## L12 NbRu3, W at the Nb position (WNb), substitution level 1/8
AM05 results
near-Fermi-level density of states (DOS, window half-width ≈ 0.4 eV): 1.076 states/eV per atom